Simulation summary

monoclinic CoSb2, (100) facet, slab: large by RPBE -> E_ad of H using RPBE -0.01 eV, E_ad of S using RPBE -0.20 eV, ΔE_H* − ΔE_S* (RPBE) 0.19 eV
KMo6S8 (space group R-3), (10-11) surface by RPBE -> E_ad of H using RPBE 0.24 eV
orthorhombic MgNi2H3 (space group Cmce), (001) facet by RPBE -> E_ad of H using RPBE -0.32 eV
tetragonal TiNi5Te2 (space group I4/mmm), (001) facet, slab: large by RPBE -> E_ad of H using RPBE 0.32 eV
orthorhombic Co2GeSe (space group Pmc2_1), (110) facet by RPBE -> E_ad of H using RPBE -0.11 eV
monoclinic TiNb4S4 (space group C2/m), (100) facet, slab: large by RPBE -> E_ad of H using RPBE 0.00 eV
cubic Mg4NiRh6Bi6 (space group Im-3m), (211) facet, slab: large by RPBE -> E_ad of H using RPBE -0.43 eV, E_ad of S using RPBE -1.75 eV, ΔE_H* − ΔE_S* (RPBE) 1.31 eV
trigonal Pd9B (space group P-31m), (0001) facet, slab: large by RPBE -> E_ad of H using RPBE -0.53 eV, E_ad of O using RPBE 1.21 eV, ΔE_H* − ΔE_O* (RPBE) -1.74 eV
cubic NiAu3Al8 (space group Pm-3m), (111) facet, slab: large by RPBE -> E_ad of H using RPBE -0.25 eV, RPBE adsorption energy of CO -0.94 eV, RPBE adsorption energy of H relative to that of CO 0.69 eV
orthorhombic LiNiBi (space group Pnma), (101) facet by RPBE -> E_ad of H using RPBE -0.25 eV
Heusler Co2MnGe, (110) facet, slab: large by RPBE -> E_ad of H using RPBE -0.75 eV, RPBE adsorption energy of CH3 0.54 eV, RPBE adsorption energy of H relative to that of CH3 -1.29 eV
monoclinic Pd2GaSi (space group P2_1), (10-2) facet, slab: large by RPBE -> E_ad of H using RPBE 0.07 eV, RPBE adsorption energy of CO -0.62 eV, RPBE adsorption energy of H relative to that of CO 0.69 eV
YGa (space group Cmcm), (010) surface, slab: large by RPBE -> E_ad of H using RPBE -0.14 eV
orthorhombic Ta7WSi16 (space group P222), (101) facet by RPBE -> E_ad of H using RPBE -0.14 eV, E_ad of N using RPBE -0.58 eV, ΔE_H* − ΔE_N* (RPBE) 0.44 eV
triclinic OsNb3Mo2Te8 (space group P1), (001) facet, slab: large by RPBE (remark: relaxed again to a volume 9% larger than its try's) -> E_ad of H using RPBE -0.24 eV, E_ad of S using RPBE -0.87 eV, ΔE_H* − ΔE_S* (RPBE) 0.63 eV
tetragonal Ti2MnCu2Cd2 (space group I4/mmm), (001) facet, slab: large by RPBE -> E_ad of H using RPBE 0.49 eV
cubic BaTaO3 (space group Pm-3m), slab: large by RPBE -> E_ad of H using RPBE -1.45 eV
hexagonal ErAuSn (space group P6_3mc), (10-12) facet by RPBE -> E_ad of H using RPBE -0.32 eV, E_ad of S using RPBE -2.25 eV, ΔE_H* − ΔE_S* (RPBE) 1.93 eV
triclinic LiCr4N5 (space group P-1), (21-1) facet by RPBE -> E_ad of H using RPBE -0.49 eV, E_ad of Cl using RPBE -0.60 eV, ΔE_H* − ΔE_Cl* (RPBE) 0.11 eV
rhombohedral Pd2Ta5Mo2N6 (space group R3m), (0001) facet by RPBE -> E_ad of H using RPBE 0.17 eV
monoclinic Ta3AuSnC2 (space group P2/m), (001) facet, slab: large by RPBE -> E_ad of H using RPBE 0.57 eV
Sc2CoNi2Si (space group Cmcm) by RPBE -> E_ad of H using RPBE -0.55 eV, RPBE adsorption energy of NH2 -0.95 eV, RPBE adsorption energy of H relative to that of NH2 0.40 eV
La5Se7 (space group C2/m), (001) surface by RPBE -> E_ad of H using RPBE -0.04 eV, E_ad of N using RPBE 0.08 eV, ΔE_H* − ΔE_N* (RPBE) -0.12 eV
monoclinic Ni12Sb3As2 (space group P2/m), (10-1) facet by RPBE -> E_ad of H using RPBE -0.53 eV
TaCoNi2 (space group Pmmn), (001) surface by RPBE -> E_ad of H using RPBE -0.45 eV, E_ad of N using RPBE -0.44 eV, ΔE_H* − ΔE_N* (RPBE) -0.01 eV
TiSi2-type TiGe2, (311) facet by RPBE -> E_ad of H using RPBE -0.06 eV
cubic CaZr20Nb6N27 (space group Fm-3m), (100) facet by RPBE -> E_ad of H using RPBE 0.00 eV
monoclinic Co8Ge (space group C2/m), (001) facet by RPBE -> E_ad of H using RPBE -0.26 eV
Mn4Fe3CuAs4 (space group P4/nmm), (001) surface by RPBE -> E_ad of H using RPBE 0.35 eV, RPBE adsorption energy of CO -0.88 eV, RPBE adsorption energy of H relative to that of CO 1.24 eV
cubic NiSi2 (space group Fm-3m) by RPBE (remark: +0.27 eV on another face) -> E_ad of H using RPBE -0.16 eV
cubic Ca6HfS8 (space group Fm-3m), (110) facet by RPBE -> E_ad of H using RPBE 1.32 eV
orthorhombic TiW3 (space group Immm) by RPBE (remark: −1.04 eV on another face) -> E_ad of H using RPBE -0.75 eV